Compound  Symmetry  Method  Result
Ca3Cu2Al9  Immm, no. 71  r2SCAN meta-GGA  interband ε2 (3 eV) 17; interband ε2 (5 eV) 5.0
Sr2Ir5Ge4  Fmmm  r2SCAN meta-GGA  interband ε2 (0.5 eV) 41; interband ε2 (0.75 eV) 40; interband ε2 (1 eV) 32; interband ε2 (1.25 eV) 24; interband ε2 (1.5 eV) 18; interband ε2 (2 eV) 13
antiperovskite Ca3SnN  -  r2SCAN meta-GGA  interband ε2 (0.5 eV) 12; interband ε2 (0.75 eV) 15; interband ε2 (1 eV) 11; interband ε2 (1.25 eV) 6.3; interband ε2 (1.5 eV) 4.0; interband ε2 (2 eV) 1.0
HfRhAl  Pnma, no. 62  r2SCAN meta-GGA  interband ε2 (0.5 eV) 36; interband ε2 (0.75 eV) 38; interband ε2 (1 eV) 42; interband ε2 (1.25 eV) 33; interband ε2 (1.5 eV) 25; interband ε2 (2 eV) 20
ZrPd12In3  P4/mmm  r2SCAN meta-GGA  interband ε2 (3 eV) 13; interband ε2 (5 eV) 6.2
SrAuAl  P63/mmc, no. 194  r2SCAN meta-GGA  interband ε2 (0.5 eV) 46; interband ε2 (0.75 eV) 12; interband ε2 (1 eV) 7.1; interband ε2 (1.25 eV) 15; interband ε2 (1.5 eV) 15; interband ε2 (2 eV) 6.8
Mg5InGa  C2/c, no. 15  r2SCAN meta-GGA  interband ε2 (3 eV) 6.3; interband ε2 (5 eV) 1.1
MgPd3B  C2, no. 5  r2SCAN meta-GGA  interband ε2 (0.5 eV) 80; interband ε2 (0.75 eV) 47; interband ε2 (1 eV) 31; interband ε2 (1.25 eV) 29; interband ε2 (1.5 eV) 25; interband ε2 (2 eV) 18
Ti5B6  Cmmm  r2SCAN meta-GGA  interband ε2 (0.5 eV) 37; interband ε2 (0.75 eV) 30; interband ε2 (1 eV) 26; interband ε2 (1.25 eV) 18; interband ε2 (1.5 eV) 17; interband ε2 (2 eV) 16
TiMoAs2  P-3m1, no. 164  r2SCAN meta-GGA  interband ε2 (0.5 eV) 56; interband ε2 (0.75 eV) 41; interband ε2 (1 eV) 39; interband ε2 (1.25 eV) 35; interband ε2 (1.5 eV) 35; interband ε2 (2 eV) 20
BaPd4Ag2  I4/mmm  r2SCAN meta-GGA  interband ε2 (3 eV) 14; interband ε2 (5 eV) 5.0
Sc6CN2  C2/m, no. 12  r2SCAN meta-GGA  interband ε2 (3 eV) 5.9; interband ε2 (5 eV) 7.6
Ag4Au2In  C2/m  r2SCAN meta-GGA  interband ε2 (0.5 eV) 53; interband ε2 (0.75 eV) 21; interband ε2 (1 eV) 12; interband ε2 (1.25 eV) 9.3; interband ε2 (1.5 eV) 15; interband ε2 (2 eV) 11
Ag6Ga5  C2/m  r2SCAN meta-GGA  interband ε2 (3 eV) 6.9; interband ε2 (5 eV) 3.4
CuHf4N3  R-3m, no. 166  r2SCAN meta-GGA  interband ε2 (3 eV) 5.1; interband ε2 (5 eV) 5.3
ZrAg5  C2/m, no. 12  r2SCAN meta-GGA  interband ε2 (0.5 eV) 61; interband ε2 (0.75 eV) 49; interband ε2 (1 eV) 37; interband ε2 (1.25 eV) 28; interband ε2 (1.5 eV) 23; interband ε2 (2 eV) 16
Ta2Ge  I4/mcm  r2SCAN meta-GGA  interband ε2 (0.5 eV) 54; interband ε2 (0.75 eV) 42; interband ε2 (1 eV) 29; interband ε2 (1.25 eV) 23; interband ε2 (1.5 eV) 21; interband ε2 (2 eV) 22
Ba2Cu  I4/mmm, no. 139  r²SCAN+rVV10  interband ε2 (0.5 eV) 25; interband ε2 (0.75 eV) 23; interband ε2 (1 eV) 26; interband ε2 (1.25 eV) 32; interband ε2 (1.5 eV) 16; interband ε2 (2 eV) 6.3
Hf2Mo3Al4  Fmmm, no. 69  r2SCAN meta-GGA  interband ε2 (3 eV) 20; interband ε2 (5 eV) 11
Ti4InC2Bi  P-6m2, no. 187  r2SCAN meta-GGA  interband ε2 (0.5 eV) 64; interband ε2 (0.75 eV) 41; interband ε2 (1 eV) 33; interband ε2 (1.25 eV) 24; interband ε2 (1.5 eV) 24; interband ε2 (2 eV) 18
Sc4Rh7P6  Im-3m, no. 229  r2SCAN meta-GGA  interband ε2 (0.5 eV) 15; interband ε2 (0.75 eV) 11; interband ε2 (1 eV) 32; interband ε2 (1.25 eV) 22; interband ε2 (1.5 eV) 28; interband ε2 (2 eV) 15
HfZr2NiIr2Ga3  Amm2, no. 38  r2SCAN meta-GGA  interband ε2 (3 eV) 19; interband ε2 (5 eV) 14
La3Nb2N6  I4/mmm, no. 139  r2SCAN meta-GGA  interband ε2 (3 eV) 6.1; interband ε2 (5 eV) 8.7
HfNiAl3  Pnma  r2SCAN meta-GGA  interband ε2 (3 eV) 19; interband ε2 (5 eV) 11
Y5ZrRu6  Immm  r2SCAN meta-GGA  interband ε2 (3 eV) 10; interband ε2 (5 eV) 11
TaCu2Zn  P4mm, no. 99  r2SCAN meta-GGA  interband ε2 (3 eV) 15; interband ε2 (5 eV) 8.6
Sr2Ga2Al3  C2/m, no. 12  r2SCAN meta-GGA  interband ε2 (0.5 eV) 30; interband ε2 (0.75 eV) 21; interband ε2 (1 eV) 20; interband ε2 (1.25 eV) 19; interband ε2 (1.5 eV) 22; interband ε2 (2 eV) 22
Ni3Co3Te8  R-3m, no. 166  r2SCAN meta-GGA  interband ε2 (3 eV) 11; interband ε2 (5 eV) 8.2
ZrPtGa2  Cmcm, no. 63  r2SCAN meta-GGA  interband ε2 (0.5 eV) 18; interband ε2 (0.75 eV) 17; interband ε2 (1 eV) 19; interband ε2 (1.25 eV) 24; interband ε2 (1.5 eV) 33; interband ε2 (2 eV) 20
Ca2ZnSi  P21/m  r2SCAN meta-GGA  interband ε2 (0.5 eV) 8.7; interband ε2 (0.75 eV) 12; interband ε2 (1 eV) 21; interband ε2 (1.25 eV) 27; interband ε2 (1.5 eV) 31; interband ε2 (2 eV) 17
FePd4Ag  Pmmm  r2SCAN meta-GGA  interband ε2 (3 eV) 11; interband ε2 (5 eV) 5.1
ZrRuAs  P-62m, no. 189  r2SCAN meta-GGA  interband ε2 (3 eV) 19; interband ε2 (5 eV) 8.8